| Crystal | Symmetry | System | Theory | Remark | Result |
|---|---|---|---|---|---|
| β-HfMo2O8 | C2/c, #15 | +1.5% uniaxial strain along [100] | PET-OMat-S (machine-learned potential) | without LO-TO splitting | top zone-centre optical mode 945 cm^-1 |
| ZrCu2Zn | Fm-3m | - | WC | - | electronic density of states near the Fermi level (within about 0.2 eV) 0.345 states/eV per atom; avg. Fermi velocity v_F 5.535 10⁵ m/s |
| YMnPb | P63/mmc, #194 | on the lattice of ScMnPb | r2SCAN+rVV10 | - | theoretical band gap 0.00 eV |
| MoNbS2Se2 | P-6m2 | - | r2SCAN+D3(BJ) | - | c33 56.34 GPa; c44 11.79 GPa; Voigt-Reuss-Hill Poisson ratio ν_VRH 0.255 |